When a CH/ZrSSe heterobilayer is calculated with r2SCAN+rVV10 (remark: unreliable, as it has next to no gap), the areal binding energy is 13.9 meV/Å^2, the interlayer distance is 2.77 Å and the interface dipole Δ is -0.491 eV.